DFT results

formula, case, theory, "Bader net atomic charge on the reacting Ag atom, transition state [e]", "Bader net atomic charge on the reacting W atom, transition state [e]", "Bader net atomic charge on the reacting C atom, transition state [e]"
clean Ag(111), "reaction W(CO)6 → W(CO)5* + CO* (dissociative adsorption), 1.15 nm² surface cell", r2SCAN+rVV10, 0.07, 1.55, 0.90